Simulation summary

HSE06 (partly with r²SCAN force constants) + T-matrix and Boltzmann transport predicts that a Be atom occupying a C lattice site ($\mathrm{Be_{C}}$) in 4H-SiC (4H, C(k) site, q = +4, off-center Be (vacancy-interstitial-like), no phonon-carrier scattering, n$_{def}$ = 1×10²⁰ cm⁻³, orientational average) (remark: the same calculation in r2SCAN missed its lab check on dopants that give free carriers; from a small supercell, whose images affect the defect strongly) has a LTC at 300 K with the defect modelled solely by its mass difference ΔM of 469 W/(m·K).